{"compound": "F added to a regular Si-Si bond near the interface of SiO2 on Si-strained Si0.75Ge0.25(001)", "system": "distance from interface 1 into the Si0.75Ge0.25: 1.6 Å", "method": "r2SCAN", "remark": "one site in one model; its depth differs with its charge; not checked against measurements", "binding energy (positive if bound) relative to interstitial F 8.4 Å into the Si0.75Ge0.25 (Fermi level at the CBM of Si0.75Ge0.25) [eV]": 1.19}